Computed values

| crystal | case | method | remark | result |
|---|---|---|---|---|
| gaseous MnCl | name: manganese monochloride | ωB97X-D3(BJ) | - | net Hirshfeld charge on the Mn atom 0.34 e; net Hirshfeld charge on the Cl atom -0.34 e; Hirshfeld spin population on the Mn atom 5.82; Hirshfeld spin population on the Cl atom 0.18 |
| gaseous MnH | name: manganese monohydride | ωB97X-D3(BJ) | a ground state's spin is unsure | net Hirshfeld charge on the Mn atom 0.23 e; net Hirshfeld charge on the H atom -0.23 e; Hirshfeld spin population on the Mn atom 5.86; Hirshfeld spin population on the H atom 0.14 |
| gaseous MnBr(CO)4⁺ | sextet, cation of: bromotetracarbonylmanganese | ωB97X-D3(BJ) | - | net Hirshfeld charge on the Mn atom 0.35 e; net Hirshfeld charge on the Br atom -0.19 e; charge per CO ligand (Hirshfeld) 0.21 e; Hirshfeld spin population on the Mn atom 4.53; Hirshfeld spin population on the Br atom 0.21; spin population per CO ligand (Hirshfeld) 0.07 |
| gaseous MnO(OH)2⁺ | triplet, cation of: dihydroxooxomanganese | ωB97X-D3(BJ) | a ground state's spin is unsure | net Hirshfeld charge on the Mn atom 0.86 e; partial charge (Hirshfeld) of the lone O on central Mn -0.02 e; Hirshfeld partial charge of each hydroxide ligand 0.08 e; Hirshfeld spin population on the Mn atom 2.11; Hirshfeld spin population ρ_spin of the single-atom O substituent on the central Mn -0.39; Hirshfeld spin population ρs of each hydroxo group 0.14 |
| gaseous MnOBr | name: bromooxomanganese | ωB97X-D3(BJ) | - | net Hirshfeld charge on the Mn atom 0.57 e; net Hirshfeld charge on the O atom -0.30 e; net Hirshfeld charge on the Br atom -0.27 e; Hirshfeld spin population on the Mn atom 4.59; Hirshfeld spin population on the O atom -0.69; Hirshfeld spin population on the Br atom 0.10 |
| gaseous MnF | name: manganese monofluoride | ωB97X-D3(BJ) | - | net Hirshfeld charge on the Mn atom 0.38 e; net Hirshfeld charge on the F atom -0.38 e; Hirshfeld spin population on the Mn atom 5.84; Hirshfeld spin population on the F atom 0.16 |
| gaseous Mn(CO)2 | name: dicarbonylmanganese | ωB97X-D3(BJ) | - | net Hirshfeld charge on the Mn atom 0.19 e; charge per CO ligand (Hirshfeld) -0.09 e; Hirshfeld spin population on the Mn atom 3.24; spin population per CO ligand (Hirshfeld) -0.12 |
| gaseous MnO(OH)⁺ | quartet, cation of: hydroxooxomanganese | ωB97X-D3(BJ) | - | net Hirshfeld charge on the Mn atom 1.01 e; partial charge (Hirshfeld) of the lone O on central Mn -0.05 e; sum of Hirshfeld atomic charges over the OH ligand 0.03 e; Hirshfeld spin population on the Mn atom 3.56; Hirshfeld spin population ρ_spin of the single-atom O substituent on the central Mn -0.68; Hirshfeld spin density on the hydroxide ligand 0.11 |
| gaseous MnBr(CO)⁻ | quartet, anion of: bromo(carbonyl)manganese | ωB97X-D3(BJ) | the ion may have a lower form | net Hirshfeld charge on the Mn atom 0.02 e; net Hirshfeld charge on the Br atom -0.46 e; Hirshfeld partial charge on the carbonyl (CO) ligand -0.57 e; Hirshfeld spin population on the Mn atom 3.67; Hirshfeld spin population on the Br atom 0.07; Hirshfeld fragment spin population ρ_spin of the carbonyl ligand -0.74 |
| gaseous Mn(OH)(CO)3 | name: tricarbonyl(hydroxo)manganese | ωB97X-D3(BJ) | - | net Hirshfeld charge on the Mn atom 0.17 e; sum of Hirshfeld atomic charges over the OH ligand -0.15 e; lowest carbonyl ligand Hirshfeld charge q(CO) -0.01 e; most positive Hirshfeld charge on a single CO ligand 0.00 e |
| gaseous MnCl(CO)2 | name: dicarbonylchloromanganese | ωB97X-D3(BJ) | - | net Hirshfeld charge on the Mn atom 0.27 e; net Hirshfeld charge on the Cl atom -0.33 e; charge per CO ligand (Hirshfeld) 0.03 e; Hirshfeld spin population on the Mn atom 4.00; Hirshfeld spin population on the Cl atom 0.12; spin population per CO ligand (Hirshfeld) -0.06 |
| gaseous MnI(CO)3 | name: tricarbonyliodomanganese | ωB97X-D3(BJ) | a ground state's spin is unsure | net Hirshfeld charge on the Mn atom 0.07 e; net Hirshfeld charge on the I atom -0.14 e; charge per CO ligand (Hirshfeld) 0.02 e |
| gaseous MnCpF⁻ | septet, anion of: (cyclopentadienyl)fluoromanganese | ωB97X-D3(BJ) | a ground state's spin is unsure; the ion may have a lower form | net Hirshfeld charge on the Mn atom 0.04 e; Hirshfeld partial charge on the cyclopentadienyl (Cp) ligand -0.59 e; net Hirshfeld charge on the F atom -0.45 e; Hirshfeld spin population on the Mn atom 5.55; Hirshfeld spin on Cp 0.31; Hirshfeld spin population on the F atom 0.14 |
| gaseous MnBr | name: manganese monobromide | ωB97X-D3(BJ) | - | net Hirshfeld charge on the Mn atom 0.33 e; net Hirshfeld charge on the Br atom -0.33 e; Hirshfeld spin population on the Mn atom 5.81; Hirshfeld spin population on the Br atom 0.19 |
| gaseous MnH2⁻ | quintet, anion of: manganese dihydride | ωB97X-D3(BJ) | - | net Hirshfeld charge on the Mn atom -0.44 e; Hirshfeld partial charge on each hydrogen atom -0.28 e; Hirshfeld spin population on the Mn atom 4.01; Hirshfeld spin density on each hydrogen atom -0.01 |
| gaseous MnCp⁻ | sextet, anion of: (cyclopentadienyl)manganese | ωB97X-D3(BJ) | - | net Hirshfeld charge on the Mn atom -0.32 e; Hirshfeld partial charge on the cyclopentadienyl (Cp) ligand -0.68 e; Hirshfeld spin population on the Mn atom 4.91; Hirshfeld spin on Cp 0.10 |
| gaseous MnO | name: manganese monoxide | ωB97X-D3(BJ) | - | net Hirshfeld charge on the Mn atom 0.46 e; net Hirshfeld charge on the O atom -0.46 e; Hirshfeld spin population on the Mn atom 4.79; Hirshfeld spin population on the O atom 0.20 |
| gaseous Mn(MeCp)⁺ | sextet, cation of: (methylcyclopentadienyl)manganese | ωB97X-D3(BJ) | - | net Hirshfeld charge on the Mn atom 0.78 e; total Hirshfeld charge of the CH₃C₅H₄ fragment 0.22 e; Hirshfeld spin population on the Mn atom 4.64; Hirshfeld spin population on the MeCp ligand 0.36 |
| gaseous MnS2⁻ | quintet, anion of: manganese disulfide | ωB97X-D3(BJ) | - | net Hirshfeld charge on the Mn atom 0.16 e; Hirshfeld q_min(S) -0.68 e; Hirshfeld charge of the most positive sulfur atom -0.47 e; Hirshfeld spin population on the Mn atom 4.52; lowest Hirshfeld spin population on a single S atom -0.56; maximum Hirshfeld spin population ρs(S) 0.03 |
| gaseous Mn(MeCp)(CO)2⁻ | doublet, anion of: dicarbonyl(methylcyclopentadienyl)manganese | ωB97X-D3(BJ) | - | net Hirshfeld charge on the Mn atom -0.03 e; total Hirshfeld charge of the CH₃C₅H₄ fragment -0.32 e; charge per CO ligand (Hirshfeld) -0.32 e; Hirshfeld spin population on the Mn atom 1.30; Hirshfeld spin population on the MeCp ligand 0.05; spin population per CO ligand (Hirshfeld) -0.18 |
| gaseous MnI2⁺ | quintet, cation of: manganese diiodide | ωB97X-D3(BJ) | - | net Hirshfeld charge on the Mn atom 0.69 e; Hirshfeld partial charge on each iodine atom 0.16 e; Hirshfeld spin population on the Mn atom 4.63; Hirshfeld spin density on each iodine atom -0.32 |
| gaseous MnCp(OH)⁻ | quintet, anion of: (cyclopentadienyl)(hydroxo)manganese | ωB97X-D3(BJ) | - | net Hirshfeld charge on the Mn atom -0.03 e; Hirshfeld partial charge on the cyclopentadienyl (Cp) ligand -0.56 e; sum of Hirshfeld atomic charges over the OH ligand -0.42 e; Hirshfeld spin population on the Mn atom 3.92; Hirshfeld spin on Cp 0.04; Hirshfeld spin density on the hydroxide ligand 0.04 |